Computed values

tetragonal ordered Hf0.75Ti0.25O2 in P-4m2, No. 115, keeping the Hf3ZrO8 lattice
functional: PBEsol
mean distance to the nearest neighbour: 2.030 Å
mean distance from the Ti site to its 4 nearest neighbours: 1.994 Å

Cd4HgTe5 in R3m, +1.6% biaxial strain in the (0001) plane, other dimensions held
functional: PBEsol
mean distance to the nearest neighbour: 2.836 Å
shortest distance from Cd to its first shell of neighbours: 2.833 Å
longest distance from Cd to its first shell of neighbours: 2.847 Å

rhombohedral Li2TaNbO6 in R3, No. 146, ε = +1.6% along [0001], all other strain components zero
functional: PBE
mean distance to the nearest neighbour: 1.942 Å
shortest distance from Ta to its first shell of neighbours: 1.910 Å
longest distance from Ta to its first shell of neighbours: 2.132 Å

monoclinic ZrSe3 in P21/m, No. 11, ε = +2% along [010], all other strain components zero
functional: r²SCAN+D3(BJ)
mean distance to the nearest neighbour: 2.545 Å
shortest distance from Se to its first shell of neighbours: 2.343 Å
longest distance from Se to its first shell of neighbours: 2.887 Å

monoclinic Cd2Zr2P3Cl3 in C2/m, No. 12, keeping the Cd2Ti2P3Cl3 lattice
functional: PBE+D3(BJ)
mean distance to the nearest neighbour: 2.545 Å
mean distance from the Zr site to its 4 nearest neighbours: 2.515 Å

orthorhombic GeSi2O6 in C222, No. 21, (001)-plane biaxial strain: -2.25%, cell clamped out of plane
functional: PBEsol
mean distance to the nearest neighbour: 1.616 Å

half-Heusler NbCoSb in F-43m, No. 216, (001)-plane biaxial strain: +2.4%, cell clamped out of plane
functional: PBEsol
mean distance to the nearest neighbour: 2.595 Å
shortest distance from Co to its first shell of neighbours: 2.595 Å
longest distance from Co to its first shell of neighbours: 2.595 Å

orthorhombic RuNbO4 in Cmmm, No. 65, +6.75% [100]/[001] shear strain
functional: PBE
mean distance to the nearest neighbour: 2.008 Å
shortest distance from Nb to its first shell of neighbours: 2.009 Å
longest distance from Nb to its first shell of neighbours: 2.018 Å

Ge2SSe in P21/m, -2.4% uniaxial strain along [100], other dimensions held
functional: rev-vdW-DF2
mean distance to the nearest neighbour: 2.493 Å
shortest distance from S to its first shell of neighbours: 2.448 Å
longest distance from S to its first shell of neighbours: 2.491 Å

orthorhombic WPtSi in Pnma, No. 62, keeping the TiPtSi lattice
functional: PBE
mean distance to the nearest neighbour: 2.407 Å
mean distance from the W site to its 15 nearest neighbours: 2.964 Å

tetragonal HfZrSi2O8 in I-4m2, No. 119, +2.25% [110]/[001] shear strain
functional: PBE
mean distance to the nearest neighbour: 1.728 Å
shortest distance from O to its first shell of neighbours: 1.644 Å
longest distance from O to its first shell of neighbours: 1.651 Å

hexagonal CaPb2 in P63/mmc, No. 194, keeping the CaIn2 lattice
functional: r2SCAN
mean distance to the nearest neighbour: 3.030 Å
mean distance from the Pb site to its 10 nearest neighbours: 3.266 Å

monoclinic CdZn2O3 in Cm, No. 8, (001)-plane biaxial strain: +3.6%, cell clamped out of plane
functional: PBEsol
mean distance to the nearest neighbour: 2.041 Å
shortest distance from O to its first shell of neighbours: 1.964 Å
longest distance from O to its first shell of neighbours: 2.220 Å

Au2O in Pn-3m
functional: PBEsol
remark: doubtful
mean distance to the nearest neighbour: 2.027 Å
lattice constant a: 4.681 Å
mean distance from the Au site to its 2 nearest neighbours: 2.027 Å

tetragonal ordered Na2S0.5Se0.5 in P4/mmm, No. 123, (001)-plane biaxial strain: +2%, cell clamped out of plane
functional: PBEsol
mean distance to the nearest neighbour: 2.892 Å
shortest distance from Na to its first shell of neighbours: 2.883 Å
longest distance from Na to its first shell of neighbours: 3.411 Å

orthorhombic Ga3AsSb2 in Imm2, No. 44, +1.8% [010]/[001] shear strain
functional: r2SCAN
mean distance to the nearest neighbour: 2.526 Å
shortest distance from Ga to its first shell of neighbours: 2.453 Å
longest distance from Ga to its first shell of neighbours: 2.665 Å